DFT (r2SCAN) predicts that cubic AuAg$_3$SeS in No. 199 has a shear modulus of 13.0 GPa, a Young's modulus of 36.5 GPa, a Poisson ratio of 0.40, a density of 8.64 g/cm³, a hydrostatic bulk modulus of 59.8 GPa and a universal anisotropy index of 0.36.
r2SCAN+rVV10 gives monoclinic SnSr$_2$AsP in No. 11 a hole mass (at 9° from c) of 0.56 m_e, a hole mass (along b) of 1.4 m_e and a hole mass (at 9° from the normal to the bc plane) of 2.4 m_e.
r2SCAN+rVV10 predicts that rhombohedral HfNa$_2$Cl$_6$ in No. 148 has an electron density of states mass of 12 m_e, an effective density of conduction states at 300 K of 1e+21 per cm³, a distance to the next conduction band of 0.01 eV, a hole mass of 1.7 m_e, a hole density of states mass of 2.2 m_e and an effective density of valence states at 300 K of 7.9e+19 per cm³.
r2SCAN+rVV10 gives monoclinic SrSb$_2$F$_{10}$ in No. 9 an elastic constant (C11) of 51.5 GPa, an elastic constant (C12) of 11.5 GPa, an elastic constant (C13) of 19.4 GPa, an elastic constant (C22) of 33.6 GPa, an elastic constant (C23) of 8.6 GPa and an elastic constant (C33) of 39.5 GPa.
DFT (r2SCAN) predicts that NbPd5Cu2 in I4/mmm has a states at the Fermi level of 0.28 per eV per atom.
r2SCAN+U+rVV10 shifted to the HSE06 gap gives monoclinic FeCdTlCl$_5$ in No. 15 a refractive index at 589 nm (at 32° from a) of 1.89, a refractive index at 589 nm (at 53° from c) of 1.91 and a refractive index at 589 nm (along b) of 1.92.
r2SCAN+U predicts that Na3NiSiO4(CO3) in P21/m has a net magnetic moment of 0.08 μB per atom.
DFT (r2SCAN) predicts that Ag2Ga2Al3 in P-1 has an electrons per atom (filled shells, Al 3p) of 2.1 and a band centre from the Fermi level (filled shells, Al 3p) of -4.57 eV.